Simulation summary

## clean a-HfO2 surface, reaction Ru(tmm)(CO)3 → Ru(tmm)(CO)2* + CO (Ru(tmm)(CO)3 = tricarbonyl(trimethylenemethane)ruthenium), 1.19 nm² surface unit cell
r2SCAN+rVV10 results
remark: one patch of a glass that a learned potential made
product desorption energy: 0.35 eV